At the DFT-r2SCAN level, the gallium-hydrogen pair (Ga_Si–H_i) in 4H-SiC (Si_k site, net magnetic moment 1 μB when the charge is -1 and 0 μB when it is -2) (remark: one charge is never the lowest (negative U); the pair isn't bound at some charges; such barriers missed their lab check, and real ones can be far lower) shows a classical electron-capture energy barrier from the crossing of the configuration-coordinate curves, initial charge -1 of 0.17 eV, a Marcus barrier for conduction-band electron capture by the -1 charge state of 0.22 eV and a Marcus barrier for hole capture in charge state -2 of 0.15 eV. According to ωB97M-V/SMD//B3LYP-D4, the reaction of the OH⁻ anion with WO2(OH)–OWO2OH (model compound for WO3) that cleaves the W–O linkage in water (with 4 extra water molecules treated explicitly, 1 mol L⁻¹ etchant, via hydrolysis) (remark: this method missed its lab check; includes the metal's uptake of water; the metal may hold too few waters; forms with a further bridge, which can be much lower, were left out) has a Gibbs energy of the activated complex for tungsten–oxygen bond rupture minus that of the isolated reactants at 25 °C of -87.0 kJ/mol and a ΔG of the product complex vs. separated reactants (25 °C) of -99.8 kJ/mol. According to r2SCAN with half a core hole, an O atom (neighbours Ga at 1.82 Å (which has 4 O), Ga at 1.85 Å (4 O), Ga at 1.91 Å (4 O); 2.44 Å from the defect) at an O vacancy (charge +2; the missing O was bonded to 3 Ga; nearest metals Ga at 2.1 Å, Ga at 2.4 Å, Ga at 3.0 Å, Ga at 3.1 Å and Ga at 3.6 Å) in amorphous indium gallium oxide with an atomic In:Ga ratio of 1:5 (remark: such values missed their lab check; a learned potential made the glass; includes a lasting rearrangement of the glass) has an oxygen K-edge absorption threshold shift ΔE relative to the same atom in the absence of the defect of 0.37 eV and an O K-edge XAS spectral centroid relative to that of the same atom in the absence of the defect of -0.03 eV. At the RPBE//rev-vdW-DF2 level, the splitting of surface-bound N2H4 into 2 surface-bound NH2 fragments on the (111) face of iridium already carrying 7.8 CO per square nanometer (slab cell with a surface area of 1.03 nm²) (remark: not checked against measurements; the layer rearranges into a higher form than its reference, and a lower one may exist) shows an energy of reaction with all species adsorbed separately of -0.71 eV.